{"formula": "Be2SnPbP4", "sg": "I-4", "xc": "PET-OMAD-S (machine-learned potential)", "elastic constant C44 [GPa]": 52.64, "Poisson's ratio (Hill average)": 0.262, "longitudinal speed of sound in a polycrystal [km/s]": 5.082, "transverse speed of sound in a polycrystal [km/s]": 2.888, "elastic Debye temperature [K]": 352.4}
{"formula": "PPdRh", "sg": "P4/nmm", "case": "on the lattice of RhPdAs", "xc": "SevenNet-l3i5 (machine-learned potential)", "elastic constant C44 [GPa]": 9.60, "Poisson's ratio (Hill average)": 0.403}